Q: What does scalar-relativistic CCSD(T) give for an isolated pair of neutral Mo and Ag atoms (lowest electronic state found, relative to the separate atoms) (remark: not checked against measurements)?
A: The interatomic potential at 1.6 Å is 15.71 eV, the interatomic potential at 2 Å is 1.826 eV, the interatomic potential at 2.2 Å is -0.199 eV and the interatomic potential at 2.4 Å is -1.046 eV.

Q: What does rev-vdW-DF2 on r²SCAN+rVV10 geometries give for single Fe atom on free-standing monolayer 1H-WSe₂ with a V_WSe3 vacancy complex (one W and three neighbouring Se, cut from the upper face) (remark: not checked against measurements; the top is a crossing of two electronic states; assumes that the spin changes freely; leaving the opening costs more)?
A: The Eb(top→bottom) through the sheet, referenced to the landing site is 0.23 eV and the penetration barrier from below, relative to the landing site is 0.08 eV.

Task: estimate the r²SCAN result for an O atom (bonded to 2 Ga and 1 Zn; 2.41 Å from the defect) at interstitial H (charge -1; as H on metal; nearest metals Zn at 1.6 Å, Zn at 1.7 Å, Ga at 2.8 Å, Zn at 3.3 Å and Ga at 3.3 Å) in amorphous oxide with a metal composition of In:Ga:Zn = 2:1:2 (remark: not checked against measurements; a learned potential made the glass; usually not the lowest form at this charge; without the cell's charged background, about 0.2 eV higher per unit of positive charge; with the core hole its sign may differ).
Answer: ΔEB(O 1s, initial state) with respect to the pristine-film O average -0.46 eV and ΔEB(O 1s, initial state) with respect to the same site in the defect-free cell -0.15 eV

Task: estimate the r²SCAN + T-matrix and Boltzmann transport result for O in an interstitial position in zinc-blende SiC (neutral charge state, defect density 1×10²⁰ cm⁻³) (remark: this method missed its lab check; rough, as an atom is too loosely held to be harmonic).
Answer: lattice thermal conductivity κL at 300 K with the defect modeled as a massless force-constant perturbation 182 W m⁻¹ K⁻¹